{"formula": "an SnS-type monolayer of GeS", "case": "relaxed from a polar start", "xc": "HSE06 on r²SCAN+rVV10 geometries", "remark": "not checked against measurements", "in-plane 2D polarization [pC/m]": 545, "effective charge of a metal atom over its polar displacement [e]": 4.0}